Simulation summary

Fe4PdAl5 (P4/mmm, No. 123) | PET-OMat-S (machine-learned potential) | formation energy per atom -0.4 eV atom⁻¹